Simulation summary

YInSc₃AlN₆ (#8) was studied in DFT-PBEsol, where its mean bond length at the Y site for 6-fold coordination equals 2.346 Å and its mean bond length at the In site for 6-fold coordination equals 2.316 Å.
GaYAlN₃ (#12) was studied in DFT-PBEsol, where its mean bond length at the Y site for 6-fold coordination equals 2.312 Å.
Sc₂YAlSi₄O₁₄ (#5) was studied in DFT (r2SCAN), where its mean bond length at the Y site for 6-fold coordination equals 2.226 Å and its mean bond length at the Al site for 6-fold coordination equals 1.968 Å.
YGa₃Sc₆N₁₀ (#6) was studied in DFT-PBEsol, where its mean bond length at the Y site for 6-fold coordination equals 2.289 Å and its mean bond length at the Ga site for 6-fold coordination equals 2.215 Å.
Within DFT-PBE, H2YGaO4 (Pm) is found to have a mean bond length at the Y site for 6-fold coordination of 2.279 Å and a mean bond length at the Ga site for 6-fold coordination of 2.084 Å.
LaY₂S₃ (#71) was studied in DFT-PBE, where its mean bond length at the Y site for 6-fold coordination equals 2.795 Å.
Y₂AlSc₄N₇ (#12) was studied in DFT-PBE, where its mean bond length at the Y site for 6-fold coordination equals 2.353 Å and its mean bond length at the Al site for 6-fold coordination equals 2.224 Å.
Within DFT-PBEsol, YTaO₄ (#12) is found to have a mean bond length at the Y site for 6-fold coordination of 2.256 Å.